First-principles data

a thermal average over PBEsol's bands (fitted to HSE06's) gives H1 Na1 in P63/mmc (carriers: holes) a hole transport effective mass m*_σ from HSE06 bands of 1.484 m0.
a thermal average over PBEsol's bands (fitted to HSE06's, with spin-orbit coupling) predicts that Al2 Li1 Na1 Te4 in I-4 (carriers: holes) has a hole transport effective mass m*_σ from HSE06 bands of 0.698 m0.
a thermal average over PBEsol's bands (fitted to HSE06's, with spin-orbit coupling) gives CuBSeS in Cc (carriers: holes) a hole transport effective mass m*_σ from HSE06 bands of 0.432 m0.
a thermal average over PBEsol's bands (fitted to HSE06's, with spin-orbit coupling) predicts that LiBe2AlTe4 in I-4 (carriers: holes) has a hole transport effective mass m*_σ from HSE06 bands of 0.551 m0.
a thermal average over PBEsol's bands (fitted to HSE06's, with spin-orbit coupling) gives Be1 Te1 in P63mc a hole transport effective mass m*_σ from HSE06 bands of 0.440 m0.